First-principles data

We ran r²SCAN on a neutral vacant Ag site (Va_Ag) (next to 6 Ca and 3 Sr) in SrCa₄Ag₂ (No. 11) (cell size N_atoms = 28) and found that its average outward displacement of the defect's nearest neighbors is 0.053 Å and its greatest distance moved by any host atom is 0.158 Å.
We ran r²SCAN on a neutral O vacancy (site 5 of 10) in hilgardite-1A (Ca2H2B5O10Cl) (P1) (40-atom cell) and found that its average outward displacement of the defect's nearest neighbors is -0.230 Å and its greatest distance moved by any host atom is 0.427 Å.